First-principles data

At the r2SCAN+rVV10 with HSE06 band edges level, Pbca PdSe2(001) covered by I-4 Ni3P(110) (remark: this method failed a lab check: a barrier's change between two metals on one substrate) shows a Schottky barrier Φ_n of 0.25 eV.
According to r2SCAN with HSE06 band edges, Cl on O's site in In3GaO6 in Ia-3 (in the growth that favours it most) (remark: further charges may be stable) has an energy of defect formation with the Fermi level at the gap centre of 0.53 eV.
At the DFT (r2SCAN) level, Zr3Au2In in P4/mmm, tetragonal shows an A^U of 1.2.
According to r2SCAN with spin–orbit coupling, CrCo5Pt6 in Immm has a magnetic anisotropy constant K of 1.53 MJ/m³, an anisotropy energy E_ani of 0.26 meV per magnetic atom, an anisotropy field of 6.2 T, a dimensionless magnetic hardness (κ) of 2.22 and an upper limit of the energy product of 78 kJ/m³.
According to r2SCAN+rVV10, the P-6m2 LiPd(10-10)/P-6m2 WN(10-10) interface (remark: the work of separation and contact potential missed their lab checks) has an interface separation energy of 1.68 J m⁻² and a contact potential difference V_CPD of -1.97 eV.
According to DFT (r2SCAN), Li3CrV2Se6 in C2/m, monoclinic has a hull distance of 23 meV/atom.
At the DFT (r2SCAN) level, Hf2MnIr in P4/mmm shows an EFG V_zz (Hf) of 0.87 ×10²¹ V/m², a Hf quadrupolar coupling constant C_Q (absolute value) of 71.3 MHz and a highest ν_NQR(Hf) of 15.3 MHz.
According to DFT (r2SCAN), SrNi2Ir in R-3m has an EFG V_zz (Ir) of 14.2 ×10²¹ V/m², an EFG asymmetry parameter η at the Ir site of 0.00, an Ir quadrupolar coupling constant C_Q (absolute value) of 279 MHz and a highest ν_NQR(Ir) of 140 MHz.
According to r2SCAN with spin–orbit coupling, Sc2MnAl in P4/mmm, tetragonal has a magnetic anisotropy constant K of -0.086 MJ/m³ and an anisotropy energy E_ani of -0.042 meV per magnetic atom.
According to r2SCAN+rVV10, the Zn(0001)–Al-terminated Ti3AlC2(0001) interface has a work of adhesion W_ad (at most 2γ_metal) of 1.32 J m⁻².
According to r2SCAN with HSE06 band edges, a gallium interstitial in ordered In0.25Ga1.75O3 in P-1, triclinic (in the growth that favours it most) (remark: further charges may be stable) has an energy of defect formation with the Fermi level at the gap centre of 0.06 eV.
At the r2SCAN with spin–orbit coupling level, Sc5TiAu6 in Immm, orthorhombic shows a magnetic anisotropy constant K of 0.13 MJ/m³ and an anisotropy energy E_ani of 0.19 meV per magnetic atom.